DFT results

Crystal, System, Theory, Remark, log10[uptake rate on Mo(110) / uptake rate on SiO2] at 150 °C, log10[uptake rate on Mo(110) / uptake rate on SiO2] at 250 °C
clean Mo(110) surface versus an a-SiO2 surface with 4.1 OH groups per nm², "initial uptake of bis(cyclopentadienyl)dihydridomolybdenum after the inhibitor (dimethylamino)trimethylsilane (100 Pa; a full layer wherever it stays), at 10 Pa precursor", transition-state theory on rev-vdW-DF2//r²SCAN+rVV10 (no better than guessing on published processes), "this method missed its lab check on sticking probabilities; first steps on ideal surfaces, not a film's selectivity; one patch of a glass that a learned potential made; the slab has a lower form; this approach missed its lab check on selectivity; uptake on Mo(110) is rough; uptake on SiO2 is rough", 33.7, 27.2